## CrSbS2 [Pc]
r2SCAN+rVV10 results
EFG Vzz (Cr): -0.77 ×10²¹ V/m²
η of the EFG at Cr: 0.55
magnitude of the Cr quadrupole coupling constant: 2.80 MHz
max. NQR freq. (Cr): 1.47 MHz
EFG Vzz (Sb): 34.3 ×10²¹ V/m²
η of the EFG at Sb: 0.11

## GaBrCl [C2/m]
r2SCAN+rVV10 results
shortest Ga–Br bond length: 2.30 Å
shortest Ga–Cl bond length: 2.34 Å

## IrCo2Zr3 [Cmmm]
r2SCAN results
reflectivity at 450 nm: 48 %
reflectivity at 550 nm: 47 %
reflectivity at 633 nm: 47 %
reflectivity at 650 nm: 47 %

## CuNi2Ba [R3m]
r2SCAN + SOC results
magnetocrystalline anisotropy constant: 0.34 MJ/m³
magnetocrystalline anisotropy energy: 0.085 meV per magnetic atom
spin part of the magnetisation: 0.09 T

## InAuSc [P-62m]
r2SCAN results
elastic stiffness constant C11: 188 GPa
elastic stiffness constant C12: 73.1 GPa
elastic stiffness constant C13: 76.3 GPa
elastic stiffness constant C33: 127 GPa
elastic stiffness constant C44: 67.2 GPa

## Np2MnCs2Se6 [C2/m]
r2SCAN+rVV10 results
distance to the convex hull: 47 meV per atom
cohesive energy: 4.31 eV atom⁻¹
ρ: 5.73 g/cc
formation energy with SOC: -1.480 eV atom⁻¹

## UCu2Si2 [I4/mmm]
r2SCAN results
ρ: 8.83 g/cc

## Sn2NiF6 [C2/c]
r2SCAN+U results
electron effective mass along a direction 20° from [001]: 1.3 m_e
electron effective mass along the b axis: 1.4 m_e
electron effective mass along an axis tilted 3 degrees from [101]: 2.9 m_e